DFT results

Compound & System & Functional & Remark & Relaxation energy (charge +1, from the geometry of charge 0) [eV] & Huang Rhys factor (charge +1, from the geometry of charge 0) & Effective phonon energy (charge +1, along the +1/0 configuration coordinate) [meV] & Relaxation energy (charge 0, from the geometry of charge +1) [eV] & Huang Rhys factor (charge 0, from the geometry of charge +1) & Effective phonon energy (charge 0, along the +1/0 configuration coordinate) [meV] \\
\hline
diamond cubic silicon & indium-chromium pair (In_Si–Crᵢ), total magnetic moment 4 μB for q = +1 and 5 μB for q = 0 & DFT-r2SCAN & such values missed their lab check & 0.07 & 3.8 & 17 & 0.07 & 3.9 & 17 \\